transition-state theory on optB88-vdW//r²SCAN+rVV10 (no better than guessing on published processes) predicts that the initial uptake of (cyclopentadienyl)tris(dimethylamido)hafnium with no inhibitor on bare Cu(111) versus amorphous SiO2 with 4.1 OH per nm² (precursor at 10 Pa) (remark: r2SCAN+rVV10 missed its lab check on sticking probabilities; first steps on ideal surfaces, not a film's selectivity; one patch of a glass that a learned potential made; the slab has a lower form; this approach missed its lab check on selectivity; uptake on Cu(111) may be too high) has a log10 of the uptake rate on Cu(111) over that on SiO2 (150 °C) of -0.1, a log10 of the uptake rate on Cu(111) over that on SiO2 (250 °C) of -0.8 and a log10 of the uptake rate on Cu(111) over that on SiO2 (350 °C) of -1.6.
harmonic transition-state theory on RPBE//rev-vdW-DF2 predicts that the reaction C2H6* → 2 CH3* on Si-terminated ZrSi2(021) (axes c < a < b) has a log10 of the backward rate constant in s⁻¹ (300 °C, per site at unit coverages) of -12.9 and a log10 of the reaction probability per collision from the gas (300 °C) of -22.4.